HSE06 predicts that tetragonal MgAuZn2 (I4/mmm, #139) has a formation energy from the elements of -0.27 eV atom⁻¹. PBEsol gives tetragonal VTiSi (I4/mmm, #139) a formation energy from the elements of -0.45 eV atom⁻¹. LAK gives rhombohedral Hf2InN (R3m, #160) (remark: doubtful: it includes the strain energy of another functional's geometry) a formation energy from the elements of -1.03 eV atom⁻¹. LDA gives ilmenite-type CuVO3 (R-3, #148) a formation energy from the elements of -2.02 eV atom⁻¹. vdW-DF-cx predicts that cubic LiVCoAl (F-43m, #216) has a formation energy from the elements of -0.25 eV atom⁻¹. SevenNet-l3i5 (machine-learned potential) predicts that tetragonal K2NaInF6 (I4/m, #87) has a formation energy from the elements of -2.80 eV atom⁻¹. HSE06 gives monoclinic CuCd2InSe4 (Cm, #8) a formation energy from the elements of -0.65 eV atom⁻¹. SCAN gives IrRh3P4S4 (R3) (remark: doubtful: it includes the strain energy of another functional's geometry) a formation energy from the elements of -0.88 eV atom⁻¹. LDA gives rhombohedral BaZn2Ni (R3m, #160) (remark: doubtful: it includes the strain energy of another functional's geometry) a formation energy from the elements of -0.17 eV atom⁻¹. LDA gives Ca2SnGeSe4 (P2/m) a formation energy from the elements of -1.16 eV atom⁻¹. mBEEF gives BaSrCdTeO6 (Cm) a formation energy from the elements of -2.21 eV atom⁻¹. PET-OMAD-S (machine-learned potential) predicts that hexagonal Ba2Ga3Si (P-6m2, #187) has a formation energy from the elements of -0.47 eV atom⁻¹.